{"formula": "CsScCdBr6", "sg": "P312", "xc": "DFT-HSE06", "remark": "doubtful", "average electron effective mass [m₀]": 1.03}